DFT results

Calculations on single Pt atom on unsupported 1H-phase MoTe2 monolayer with one substitutional O at an upper-face Te site with HSE06+rVV10 on r2SCAN+rVV10 geometries (remark: not checked against measurements; a trap on the path costs more to leave; from below, a trap on the path costs more to leave) yield a barrier to pass through the sheet from where it lands (from above) of 0.55 eV and a barrier to pass through the sheet from where it lands (from below) of 0.86 eV.
With rev-vdW-DF2, we obtain for isolated Rh atom on substrate-free 1H-NbS2 single layer with a through-thickness S divacancy, one S atom missing from each face at the same lateral site (remark: not checked against measurements) a barrier to pass through the sheet from where it lands of 1.56 eV.
With HSE06+rVV10 on r2SCAN+rVV10 geometries, we obtain for one Pt atom on free-standing monolayer 1H-MoSe2 with O in place of one Se of the upper face (remark: not checked against measurements) a barrier to pass through the sheet from where it lands (from above) of 1.67 eV and a barrier to pass through the sheet from where it lands (from below) of 1.95 eV.
With RPBE on r2SCAN+rVV10 geometries, we obtain for one bismuth atom on free-standing graphene with a six-atom hole (one ring) whose 6 rim atoms are replaced by oxygen (remark: not checked against measurements; the top is a crossing of two electronic states) a barrier to pass through the sheet from where it lands of 1.72 eV.
Calculations on free-standing defect-free H-phase WSe2 monolayer with one Co adatom, at 6% biaxial tensile strain with HSE06+rVV10 on r2SCAN+rVV10 geometries (remark: not checked against measurements; may not be converged; a trap on the path costs more to leave; assumes that the spin changes freely) yield a barrier to pass through the sheet from where it lands of 0.73 eV.
Calculations on one Na atom on free-standing monolayer h-BN with a single N vacancy with rev-vdW-DF2 on r2SCAN+rVV10 geometries (remark: not checked against measurements) yield a barrier to pass through the sheet from where it lands (from above) of 4.75 eV and a barrier to pass through the sheet from where it lands (from below) of 4.75 eV.
Calculations on one Mo atom on free-standing monolayer 1H-WSe2 with a vacancy of one W and three of its Se neighbours (cut from the upper face) with rev-vdW-DF2 on r2SCAN+rVV10 geometries (remark: not checked against measurements; a trap on the path costs more to leave; leaving the opening costs more) yield a barrier to pass through the sheet from where it lands (from above) of 0.89 eV and a barrier to pass through the sheet from where it lands (from below) of 0.21 eV.
With r2SCAN+rVV10, we obtain for one silver atom on an unsupported 1T-SnS2 monolayer with two sulfur vacancies, one on each side, at the closest possible distance (remark: not checked against measurements) a barrier to pass through the sheet from where it lands of 0.67 eV and a barrier to pass through the sheet from its deepest site of 0.75 eV.